DFT results

Crystal & Symmetry & System & Method & Remark & γ$_{surf}$ [J/m²] \\
\hline
F$_{32}$LiPa$_4$Tl$_{11}$(01$\bar{1}$) & P1 & - & r2SCAN meta-GGA & - & 0.16 \\
GaRu$_3$Sc$_4$(310) & Im$\bar{3}$m & - & r2SCAN meta-GGA & - & 1.74 \\
Mo2GaN & Cmcm & (010) surface & r2SCAN meta-GGA & - & 1.12 \\
NiPt$_2$(0001) & P$\bar{3}$m1 & - & r2SCAN meta-GGA & - & 1.10 \\
thorium pyrophosphate(001) & P2$_1$ & - & r2SCAN meta-GGA & - & 0.70 \\
NiSc(111) & Cmcm & no spin & r2SCAN meta-GGA & - & 1.46 \\
AcCuBi2 & I4/mmm & (112) surface & r²SCAN+rVV10 & perhaps lowered by a distortion & 0.81 \\
Be2GeSiN4 & Pc & (010) surface & r2SCAN meta-GGA & - & 2.26 \\